First-principles data

When an O atom (bonded to 1 In, 1 Ga and 1 Zn; 3.37 Å from the defect) at interstitial H (charge +1; as a hydroxyl; nearest metals In at 2.3 Å, Ga at 2.4 Å, In at 2.5 Å, Ga at 2.6 Å and Ga at 2.9 Å) in amorphous InGaZnO4 is calculated with r²SCAN (remark: such values missed their lab check; a learned potential made the glass), the quadrupole coupling C_Q of ¹⁷O is -3.07 MHz and the field-gradient asymmetry η is 0.53. We ran optB88-vdW//rev-vdW-DF2 on Ni(Me-amd) adsorbed on Ni-terminated δ-Ni2Si(100) (axes b < a < c) (Me-amd: N,N'-dimethylacetamidinate) (remark: the same calculation in rev-vdW-DF2 missed its lab check) and found that its formation energy (against Ni(s), CH4(g), NH3(g) and H2(g)) is 2.76 eV. We ran ωB97M-V/SMD//B3LYP-D4 with 12 explicit outer waters on aqueous [Rh(OH)(H2O)5]²⁺ (octahedral, singlet) and found that its mean total intrinsic atomic orbital charge on the outer waters is 0.64 e. We ran LAK on AuTe2Cl [Cmcm] (r2SCAN structure, axes a < c < b) (remark: without dispersion, so weakly bound layers or chains may lie too far apart; its Fermi surface is small, so slight doping could change this greatly) and found that its ballistic conductance per area (across the (111) plane) is 0.0351 ×10¹⁵ S/m². When the C_{O}-H_{i} associate in monoclinic zirconium dioxide [P2_1/c] (charge -1, on the O site with 4 Zr at 2.15 to 2.27 Å, atom: C with 1 H at 1.10 Å, 4 Zr at 2.19 to 2.26 Å and 5 O at 2.67 to 2.80 Å, part of the defect) is calculated with PBEsol ΔSCF on r2SCAN geometries (remark: such values missed their lab check; less sure, as charge may have moved towards the hole), the core-level C 1s binding-energy shift (relative to interstitial C at charge +4) is -10.14 eV. We ran PBEsol on rescaled r2SCAN geometries on a free-standing (101) nanofilm (thickness 0.59 nm) of tetragonal MoSi2 (molybdenum disilicide) [I4/mmm] (6 atomic layers, both faces Si-terminated and cut 0.99 Å above the next Mo layer, with 7.4 H atoms/nm² adsorbed in an ordered layer on the top face, 300 K, current along [1-1-1]) (remark: not checked against measurements) and found that its ballistic conductance per width (Fermi level shifted by -0.2 eV) is 2.25 G₀/nm, its ballistic conductance per width (Fermi level shifted by -0.1 eV) is 2.62 G₀/nm, its ballistic conductance per width (Fermi level shifted by +0.1 eV) is 2.93 G₀/nm and its ballistic conductance per width (Fermi level shifted by +0.2 eV) is 2.57 G₀/nm. When migration of the Ru_{N}–Vac_{N} pair in tetragonal AlTiN2 [I4_1/amd] (an ordered alloy) is calculated with RPBE on r2SCAN geometries (remark: not checked against measurements; a lower path may be missing; activation energies built on it missed their lab check), the migration barrier (in all three dimensions) is 3.32 eV and the top of the highest hop in which the guest moves (above the lowest guest-vacancy pair) is 3.32 eV. When a Cl atom (bonded to Si) of intact adsorbed SiHCl3 on clean (110)-oriented RuAl surface (coverage 1.00 per nm²) is calculated with r2SCAN on r2SCAN+rVV10 geometries (remark: at best metastable, as a reacted form is lower), the Bader charge of Cl (ground state) is -0.74 e. We ran ωB97X-D3(BJ) on the homogeneous gas reaction in which RhCl(CO)2 oxidatively adds N2H4 to afford Rh(NH2)2Cl(CO)2 and found that its Hirshfeld charge on the Rh in the product is 0.44 e. When interstitial O in non-crystalline In-Zn oxide of metal ratio In:Zn = 1:3 (at a site where it rests at charge 0 as a peroxide ion, with O bonded to Zn at 1.98 Å, Zn at 2.04 Å, Zn at 2.42 Å, and O bonded to Zn at 1.98 Å, Zn at 2.04 Å) is calculated with HISS (remark: a learned potential made the glass; not checked against measurements, and a related check on crystals missed; a single hole may be bound too weakly; one site in one model), the effective correlation energy U is -2.15 eV. We ran r2SCAN-D4//PBE0-D3(BJ) on the gas-phase reaction WO2(OiPr)2 → WO2(OH)(OiPr) + propene (remark: not checked against measurements) and found that its reaction enthalpy at 298 K is 79.3 kJ/mol. When the reaction Ru(chd)(CO)3 → RuC9H8O3(NH2)* (in which the surface's Si-N bond parts, with what it took from the surface in brackets; Ru(chd)(CO)3 = tricarbonyl(1,3-cyclohexadiene)ruthenium) at a full inhibitor layer of acetic acid (bound by AcOH + NH2* → C2H3O2* + NH3; 4.3 per nm²), less one molecule per cell, on amorphous Si3N4 with 4.3 NH2 and 4.3 NH per nm² (1.16 nm² cell, gas at 10 Pa) is calculated with transition-state theory on r2SCAN+rVV10 (remark: not checked against measurements; its edge-sharing tetrahedra may be unusually reactive; one patch of a glass that a learned potential made; the product can fall back, so it assumes a further step that takes 1 s; the slab has a lower form; with estimated vibrations), the log10 of the net rate per site in s⁻¹, ignoring competing reactions (150 °C) is -11.0, the log10 of the net rate per site in s⁻¹, ignoring competing reactions (250 °C) is -9.6 and the log10 of the net rate per site in s⁻¹, ignoring competing reactions (350 °C) is -9.2. We ran rev-vdW-DF2 on Rh(CH3C(O)CHC(CH2)O)(CO)2(ads) → Rh(CO)2(ads) + CH3C(O)CHC(CH2)O(ads) on Rh(211) (remark: this method missed its lab check; an earlier saddle may be higher) and found that its activation barrier from the adsorbed reactant is 0.62 eV. We ran r2SCAN+rVV10//rev-vdW-DF2 on the elementary step CHCHO* + * → CCHO* + H* on Mo(321) (remark: not checked against measurements) and found that its reaction energy (each species adsorbed separately) is -0.79 eV. We ran DD-r2SCAN on a P_{O} center in baddeleyite-type hafnia (on the O site with 3 Hf neighbours at a mean 2.08 Å, net spin 1 μB at charge +2 and 0 μB at charge +1, in a metastable form at charge +1) (remark: it has rearranged away from the named sites; one charge is never the lowest (negative U); the host also self-traps holes; from an extrapolated curve; such barriers missed their lab check, and real ones can be far lower) and found that its classical capture barrier from the configuration-coordinate curves (hole capture at charge +1) is 1.28 eV. We ran DD-r2SCAN on Pt on Si's site next to interstitial H in diamond cubic Si [Fd-3m] (net spin 1 μB at charge 0 and 0 μB at charge -1) (remark: the spin is unsure) and found that its transition level above valence band (0/-1) is 0.71 eV and its transition level below conduction band (0/-1) is 0.44 eV. We ran r2SCAN+rVV10 with HSE06 band edges on a B_{i} center in triclinic Ge4Se3S [P-1] (an ordered alloy) (remark: a lower state may be missing; a charge may not be stable; such peaks were too low in GaN) and found that its emission peak if radiative (hole capture at charge -2) is 0.64 eV. We ran HISS on an H interstitial near the interface of pseudomorphic Al0.25Ga0.75N with GaN(0001) (2.7 Å into the GaN from interface 1, the Ga face, (0001), of GaN against Al0.25Ga0.75N, bonded to 1 Ga + 1 N at charge +1, bonded to 3 Ga at charge -1) (remark: one site in one model; the same calculation in HSE06 missed its lab check) and found that its transition level above valence band of GaN (+1/-1) is 3.34 eV. When the mean line of the regular Si atoms inside the amorphous SiO2 in a stack of SiO2 on 3C-SiC(001) is calculated with r2SCAN ΔSCF on HSE06 geometries (remark: one small model of the interface; the frozen core made Si's shifts 12% too large in test molecules; includes this model's interface dipole), the core-level Si 2p binding-energy shift (relative to the mean line inside the 3C-SiC) is 2.56 eV. We ran RPBE on an interstitial F solute at the (101) twin grain boundary in C54-type TiSi2 (1.24 solute atoms per nm², with a the shortest axis and c the longest) (remark: not checked against measurements) and found that its segregation energy from the same sort of site in bulk TiSi2 (negative if bound) (most stable site) is -0.30 eV. We ran r2SCAN + Landauer transport on the Σ29 (423)[11-2] symmetric tilt grain boundary in L12 Al3Sc (remark: this method missed its lab check on pure metals' clean boundaries) and found that its specific resistance is 1.97 fΩ m², its mean electron reflection probability is 52.3 % and its Landauer conductance per area is 0.2659 ×10¹⁵ S/m². When gaseous La(hfac)3 (hfac: hexafluoroacetylacetonato) is calculated with PBE0-D3(BJ), the dipole moment is 0.01 D, the HOMO energy is -8.27 eV, the calculated HOMO-LUMO gap is 5.01 eV, the zero-point energy is 524.7 kJ/mol, the standard entropy at 298 K is 995 J/(mol K) and the harmonic wavenumber of the strongest infrared band is 1698 cm-1. When aqueous [Ag(C2H8N2)(H2O)2]⁺ (roughly tetrahedral, singlet, ligand bound by 2 amine N; ligand, in any protonation state: ethylenediamine) is calculated with B3LYP-D4/C-PCM with no outer waters, the shortest bond length from Ag to the ligand's amine N is 2.354 Å, the longest bond length from Ag to the ligand's amine N is 2.368 Å, the shortest bond length from Ag to water is 2.364 Å and the longest bond length from Ag to water is 2.597 Å. When the gas-phase ion-pair formation e⁻ + Zn(OiPr) → Zn⁺ + OiPr⁻ + e⁻ is calculated with ωB97M-V//ωB97X-D3(BJ) (remark: not checked against measurements), the thermochemical threshold energy at 0 K is 8.90 eV. We ran r²SCAN on Ga-site-doped GaN (P63mc, [Zn]/([Zn]+[Ga]) = 2.78%, N_Zn = 1.2×10²¹ cm⁻³) (periodic array of neutral dopants, at the undoped r2SCAN lattice, no spin-orbit coupling) (remark: not checked against measurements) and found that its spectral weight kept by the unfolded band (at the Fermi surface) is 64 %, its share of the band on Zn (at the Fermi surface) is 7.8 % and its share of the band on the replaced atom before doping (at the Fermi surface) is 0.6 %. When an O atom (bonded to 4 In; 2.64 Å from the defect) at interstitial H (charge -1; as H on metal; nearest metals In at 1.8 Å, In at 1.8 Å, In at 3.2 Å, In at 3.3 Å and In at 3.5 Å) in a-InGaZnO (In:Ga:Zn = 10:1:1) is calculated with r²SCAN (remark: not checked against measurements; a learned potential made the glass; usually not the lowest form at this charge; includes a lasting rearrangement of the glass; without the cell's charged background, about 0.2 eV higher per unit of positive charge; with the core hole its sign may differ), the initial-state O 1s binding-energy shift (relative to its element's mean in the defect-free film) is -0.53 eV and the initial-state O 1s binding-energy shift (relative to the same atom without the defect) is -0.55 eV. We ran ωB97X-D3(BJ) on the gas-phase ligand exchange MoH2Cp2 + BCl3 → MoHCp2Cl + BHCl2 and found that its B-H distance (new bond in the second product) is 1.19 Å, its B-H Mayer bond order (new bond in the second product) is 0.98 and its Hirshfeld charge on the B in the second product is 0.16 e. We ran r2SCAN-D4/SMD//B3LYP-D4 with no outer waters on the aqueous conversion of [Cu(C2H4NO2)2]⁻ (distorted T-shaped, singlet, ligand bound by 2 amine N and 1 carboxyl O) to [Cu(C2H4NO2)2]⁻ (seesaw, singlet, ligand bound by 2 amine N and 2 carboxyl O) (ligand, in any protonation state: glycinate) (remark: not checked against measurements) and found that its standard Gibbs energy change at 25 °C is -2.6 kJ/mol. When COOH/ε-TaN(10-11) (N-terminated surface) is calculated with r2SCAN+rVV10//rev-vdW-DF2 (remark: the same calculation in rev-vdW-DF2 missed its lab check), the formation energy (against H2O(g), CH4(g) and H2(g)) is -0.42 eV. When SiHCl3 precursor or reactant on a dried a-SiO2 film surface with strained, exposed Si and 1.4 free OH/nm² (coverage 0.69 per nm², reacted: split into SiCl3 (on O) and H (on Si), 1 Si-H bond opened) is calculated with r2SCAN+rVV10 (remark: this method missed its lab check; one small patch, and a learned potential made the glass; the surface is metastable, as it has a lower form; other products may be lower), the reactive adsorption energy from the gas (negative if exothermic) is -1.85 eV. When gaseous RhCp(N2) (name: (cyclopentadienyl)(dinitrogen)rhodium) is calculated with r2SCAN-D4//ωB97X-D3(BJ) (remark: not checked against measurements; a ground state's spin is unsure), the vertical ionization energy is 6.85 eV, the adiabatic ionization energy is 6.64 eV, the vertical electron affinity is 0.96 eV and the adiabatic electron affinity is 1.32 eV. We ran transition-state theory on optB88-vdW//r2SCAN+rVV10 on the reaction Ru(PhEt)(Et-chd) → Ru(PhEt)* + Et-chd* (Ru(PhEt)(Et-chd) = (1-ethyl-1,4-cyclohexadiene)(ethylbenzene)ruthenium) at a full inhibitor layer of trimethoxy(propyl)silane (bound by Si(nPr)(OMe)3 → SiC5H13O2* + CH3O*; 1.7 per nm²) on clean TiN (100) facet (1.78 nm² cell, gas at 10 Pa) (remark: not checked against measurements; from a constrained structure, not a true saddle; its electronic state is in doubt; the final products' energy is unknown; with estimated vibrations) and found that its log10 of the net rate per site in s⁻¹, ignoring competing reactions (150 °C) is -42.7, its log10 of the net rate per site in s⁻¹, ignoring competing reactions (250 °C) is -34.8 and its log10 of the net rate per site in s⁻¹, ignoring competing reactions (350 °C) is -29.4.